1. Sb3 Sc1 Se4 Te2, nanosheet: DFT-PBEsol (remark: doubtful) EA 4.81 eV
2. Fe2InSi [P4/mmm]: DFT-PBEsol (remark: without LO-TO splitting) highest phonon wavenumber at q = 0 (without LO–TO splitting) 340 1/cm